crystal; system; method; remark; result
reaction Mo(CH3C(CH2)(CH3)N)((CH3)3CN)(N(CH3)2)2* → Mo((CH3)3CN)(N(CH3)2)2* + CH3C(CH2)(CH3)N* on Mo(321); -; optB88-vdW//rev-vdW-DF2; this method puts whole depositions too far uphill; reaction energy (each species adsorbed separately) -1.55 eV
Cu₂O(100) with 5.6 bridging OH/nm² (model of native copper oxide); reaction HfCl4 → HfCl3* + Cl* (with one of the surface's OH pulled off it and onto the Hf), 1.43 nm² cell; rev-vdW-DF2//r²SCAN+rVV10; not checked against measurements; reaction energy (from the separated reactants to the adsorbed products) -1.57 eV
amorphous SiO₂ with 1.4 free OH per nm²; ligand transfer O* + Htfac → O-H* + tfac* (tfac = trifluoroacetylacetonate), which hands tfac to a top Si atom (originally bonded to 4 O), 1.45 nm² cell; rev-vdW-DF2//r²SCAN+rVV10; "not checked against measurements; one patch of a glass that a learned potential made; other bonds change too; the site is in a strained three-membered ring; the surface is metastable, as it has a lower form"; reaction energy (from the separated reactants to the product) -1.11 eV
m-ZrO₂(-111), clean surface; ligand transfer O* + SOCl2 → O-SOCl* + Cl*, which hands Cl to a top Zr atom (originally bonded to 6 O), 1.33 nm² cell; rev-vdW-DF2//r²SCAN+rVV10; "not checked against measurements; the ligand ends on another atom"; reaction energy (from the separated reactants to the product) -2.71 eV
the reaction H2* + Cl* → HCl* + H* on Si-terminated tetragonal MoSi2(112); -; r²SCAN+rVV10//rev-vdW-DF2; not checked against measurements; reaction energy (each species adsorbed separately) 0.75 eV
the reaction SiClI2* → SiI2* + Cl* on Si-terminated TaSi2(10-12); -; r²SCAN+rVV10//rev-vdW-DF2; not checked against measurements; reaction energy (each species adsorbed separately) -0.31 eV
amorphous Si₃N₄ surface with 4.3 NH₂ nm⁻² and 4.3 NH nm⁻²; reaction N-H* + Mo(NtBu)2(NMe2)2 → N-Mo(NtBu)2(NMe2)* + HNMe2 (Mo(NtBu)2(NMe2)2 = bis(tert-butylimido)bis(dimethylamido)molybdenum), 2.33 nm² cell; HSE06-D3(BJ)//r²SCAN+rVV10; "not checked against measurements; its edge-sharing tetrahedra may be unusually reactive; one patch of a glass that a learned potential made; the slab has a lower form"; reaction energy (from the separated reactants to the separated products) -1.00 eV
the reaction CCHCH(C)O* → CCHCHO* + C* on Ir(111); -; rev-vdW-DF2; not checked against measurements; reaction energy (each species adsorbed separately) -0.81 eV
reaction NH3* → NH2* + H* on Ru(0001) precovered with 2.0 tmm per nm²; 1.02 nm² cell, tmm: trimethylenemethane; RPBE//rev-vdW-DF2; not checked against measurements; reaction energy (each species adsorbed separately) -0.17 eV
Si(110) slab with one H adsorbed on each Si atom of the top layer; reaction PCl3 → PCl2* + Cl* (opening one of the surface's Si-Si bonds), 1.25 nm² cell; HSE06-D3(BJ)//r²SCAN+rVV10; not checked against measurements; reaction energy (from the separated reactants to the adsorbed products, with the surface annealed) -0.09 eV
decomposition of surface-bound SiClOH to surface-bound OH and SiCl on silicon-terminated Mo₅Si₃(110); -; r²SCAN+rVV10//rev-vdW-DF2; not checked against measurements; reaction energy (each species adsorbed separately) 0.17 eV
on Rh(111), the step Rh(cyclo-C(CHCH₃)CHCHCHCH)(a) → Rh(a) + cyclo-C(CHCH₃)CHCHCHCH(a); -; optB88-vdW//rev-vdW-DF2; this method puts whole depositions too far uphill; reaction energy (each species adsorbed separately) -0.06 eV